Calculated properties

Compound, Space group, Case, Theory, Result, experimental value
zinc-blende InP, F-43m, (110)-plane biaxial strain: +2%, HSE06, "calculated smallest direct gap 1.051 eV; energy relative to the unstrained cell 8.691 meV/atom; mean in-plane stress, positive in tension 2.663 GPa", unstrained InP (F-43m): band gap 1.35 eV (300 K)
SnGe2Si5, P3m1, -, PET-OMat-S (machine-learned potential), volume 22.8 Å³ per atom, -